compound	space group	functional	remark	B/G	longitudinal speed of sound [km s⁻¹]	shear wave velocity [km s⁻¹]	mean sound speed [km s⁻¹]	Debye temp. [K]	amorphous limit of the lattice thermal conductivity [W/m-K]
ScNbCo₂Sb₂	Pmn2₁, #31	r2SCAN	-	1.67	5.74	3.31	3.68	419	1.0
Fe₂Co₂Al₇	C2/m, #12	r2SCAN	metallic, and in good metals electrons carry most of the heat	1.51	7.36	4.36	4.83	608	1.6
Ba₂ZnGa	P2₁/m, #11	r2SCAN	metallic, and in good metals electrons carry most of the heat	1.91	2.90	1.61	1.79	164	0.32
CaLa₂Ga₆	P6/mmm, #191	r2SCAN	metallic, and in good metals electrons carry most of the heat	1.30	4.82	2.97	3.28	340	0.73